Simulation summary

AlAsO₄ (space group No. 82)
functional: GW (G0W0 from PBE)
calculated smallest direct gap: 7.698 eV

tin oxide (SnO), isolated sheet
functional: LDA
calculated smallest direct gap: 3.081 eV

tetragonal HfO₂
functional: r2SCAN+D3(BJ)
calculated smallest direct gap: 5.339 eV
measured: HfO2 (phase not stated): smallest direct gap = 5.9 eV

potassium lead tin oxide (K₂PbSnO₃) (space group No. 5), under biaxial strain of -1% in the (001) plane
functional: HSE06@PBE
remark: doubtful: the step to a band edge, which was taken from another method's bands, may not hold here
calculated smallest direct gap: 1.889 eV

ordered Mg₀.₄Zn₀.₆O (space group No. 160), under biaxial strain of -1.6% in the (0001) plane
functional: BLYP+D3
calculated smallest direct gap: 1.510 eV
measured: Mg0.4Zn0.6O (alloy, wurtzite, P63mc): optical gap = 4.35 eV (film, 298 K, direct-gap plot, excitonic edge, barrier layer, optical transmittance)

ordered YGa₀.₅Al₀.₅N₂ (space group No. 10)
functional: GW (G0W0 from PBE)
calculated smallest direct gap: 1.774 eV

WMoSe2Te2 (space group P3m1), +0.75% uniaxial strain along [11-20]
functional: HSE06
calculated smallest direct gap: 1.562 eV

zirconium sulfide (ZrS₃) (space group No. 11)
functional: GFN1-xTB (tight binding)
remark: doubtful: it relaxed to a cell whose proportions differ from the given one's by over 8%
calculated smallest direct gap: 1.177 eV
measured: smallest direct gap = 2.57 eV (ZrSe3 type, single crystal, E perpendicular to b, optical absorption)

ordered Hf₀.₅Zr₀.₅O₂ (space group No. 115)
functional: GW (G0W0 from PBE)
calculated smallest direct gap: 5.941 eV

yttrium scandium gallium nitride (YScGa₂N₄) (space group No. 8), under 3 GPa
functional: HSE06
calculated smallest direct gap: 2.465 eV

La2ScAl3O9 (space group Cmmm), on the lattice of La2YAl3O9
functional: LAK
calculated smallest direct gap: 2.842 eV

ordered Sn₀.₂Ge₀.₈Te (space group No. 8), under biaxial strain of +1.2% in the (001) plane
functional: HSE06@PBE
remark: doubtful: the step to a band edge, which was taken from another method's bands, may not hold here
calculated smallest direct gap: 0.842 eV

LiZnPO₄ (space group No. 82), under uniaxial strain of -2% in the [001] direction
functional: PBE
calculated smallest direct gap: 5.193 eV

gallium phosphide (GaP), under 4 GPa
functional: GW (G0W0 from PBE)
calculated smallest direct gap: 2.870 eV
measured: GaP (F-43m) at ambient pressure: smallest direct gap = 2.9 eV (0 K)

Ga2Al2P3As (space group Pm), +2.4% biaxial strain in the (100) plane
functional: HSE06@PBE
calculated smallest direct gap: 1.885 eV

magnesium bromide (MgBr₂) (space group No. 166)
functional: revPBE+D3
calculated smallest direct gap: 4.609 eV
measured: MgBr2 (P-3m1): band gap = 8.2 eV